DFT results

rev-vdW-DF2 gives HfSe₂ in P-3m1 (with the lattice vectors of HfS₂) an elastic constant C33 of 128.6 GPa and an elastic constant C44 of 36.73 GPa. r2SCAN+D4 gives Mg₃Zn₂CdSe₆ in P31m an elastic constant C33 of 93.44 GPa, an elastic constant C44 of 16.56 GPa, a Poisson's ratio (Hill average) of 0.344, a longitudinal speed of sound in a polycrystal of 4.342 km/s, a transverse speed of sound in a polycrystal of 2.120 km/s and an elastic Debye temperature of 241.9 K. LDA gives Li₈TiO₆ in P6₃cm an elastic constant C33 of 146.1 GPa, an elastic constant C44 of 64.72 GPa, a Poisson's ratio (Hill average) of 0.240, a longitudinal speed of sound in a polycrystal of 7.980 km/s, a transverse speed of sound in a polycrystal of 4.667 km/s and an elastic Debye temperature of 741.8 K. GGA-PBEsol gives ordered NaCl₀.₅Br₀.₅ in R-3m (with the lattice vectors of Ag₂ClBr) an elastic constant C33 of 50.22 GPa, an elastic constant C44 of 26.66 GPa, a Poisson's ratio (Hill average) of 0.299, a longitudinal speed of sound in a polycrystal of 4.426 km/s, a transverse speed of sound in a polycrystal of 2.370 km/s and an elastic Debye temperature of 282.5 K. r²SCAN predicts that Al3P2As in I-4m2 has an elastic constant C33 of 130.7 GPa, an elastic constant C44 of 64.37 GPa, a Poisson's ratio (Hill average) of 0.258, a Vickers hardness (empirical estimate) of 7.521 GPa, a longitudinal speed of sound in a polycrystal of 7.333 km/s and a transverse speed of sound in a polycrystal of 4.189 km/s. GGA-PBE predicts that ordered Ca₀.₅Ba₀.₅SnO₃ in P4/mmm has an elastic constant C33 of 267.5 GPa, an elastic constant C44 of 70.04 GPa, a Poisson's ratio (Hill average) of 0.257, a longitudinal speed of sound in a polycrystal of 6.410 km/s, a transverse speed of sound in a polycrystal of 3.664 km/s and an elastic Debye temperature of 502.3 K. r²SCAN gives BTaO4 in I41/amd an elastic constant C33 of 670.2 GPa, an elastic constant C44 of 170.8 GPa, a Poisson's ratio (Hill average) of 0.260, a longitudinal speed of sound in a polycrystal of 8.124 km/s, a transverse speed of sound in a polycrystal of 4.630 km/s and an elastic Debye temperature of 740.8 K. PBE+D3(BJ) gives 2H-WSSe in P6₃mc an elastic constant C33 of 69.70 GPa and an elastic constant C44 of 23.09 GPa. GGA-PBE predicts that wurtzite ZnSe in P6₃mc has an elastic constant C33 of 110.3 GPa, an elastic constant C44 of 22.32 GPa, a Poisson's ratio (Hill average) of 0.297, a longitudinal speed of sound in a polycrystal of 4.269 km/s, a transverse speed of sound in a polycrystal of 2.292 km/s and an elastic Debye temperature of 264.8 K. In the lab, ZnSe (F-43m) shows a longitudinal speed of sound of 4.37 km/s and a transverse speed of sound of 2.46 km/s. In the lab, ZnSe (cubic, F-43m) shows a Debye temperature of 273 K (300 K). In the lab, ZnSe (zinc blende, F-43m) shows a Poisson's ratio of 0.28. GGA-PBEsol predicts that YScAlN₃ in P3m1 has an elastic constant C33 of 428.9 GPa and an elastic constant C44 of 124.6 GPa. r²SCAN gives rutile WO2 in P42/mnm an elastic constant C33 of 537.4 GPa, an elastic constant C44 of 157.6 GPa and a Poisson's ratio (Hill average) of 0.284. GGA-PBE gives Zr₆CN₃ in R3 an elastic constant C33 of 349.2 GPa and an elastic constant C44 of 109.5 GPa.